DFT results

ZnAl<sub>2</sub>P<sub>2</sub>I<sub>2</sub> [Fmm2]; PBE+D3(BJ); electron effective mass: 0.33 electron masses
InGaSeTe [C2]; DFT (PBE); electron effective mass: 0.56 electron masses
In<sub>3</sub>Al<sub>3</sub>Sb<sub>2</sub>PAs<sub>3</sub> [P31m]; DFT (PBEsol); electron effective mass: 0.05 electron masses
ScAlO<sub>3</sub> [R3c]; PBE+rVV10L (remark: doubtful); electron effective mass: 2.76 electron masses
CSiO<sub>4</sub> [P321]; DFT (PBEsol); electron effective mass: 0.73 electron masses
Na<sub>4</sub>Br<sub>3</sub>F [Pm-3m]; vdW-DF-cx; electron effective mass: 0.37 electron masses
2H-WTe<sub>2</sub> [P6<sub>3</sub>/mmc], two-dimensional crystal, 1-layer-thick film; DFT-LDA; electron effective mass: 0.30 electron masses
GeSeS [I2<sub>1</sub>2<sub>1</sub>2<sub>1</sub>]; DFT (PBE); electron effective mass: 0.52 electron masses